{"formula": "GeBiSbTe₂Se₂", "case": "2D sheet", "xc": "LAK", "remark": "doubtful: the cell and its end members may not have kept one structure", "E_mix (reference: GeBiSbTe₄ and GeBiSbSe₄ sheets of the same type) [meV/atom]": 28.78}